r²SCAN+rVV10 gives the reaction O-H* + SnI4 → O-SnI3* + HI (first ligand exchange) on hydroxylated bixbyite In2O3(111), OH_br density = 3.4 nm⁻² (br = bridging) (cell cross-section 1.78 nm² parallel to the surface) a d_Sn-O (new bond, final state) of 2.10 angstrom.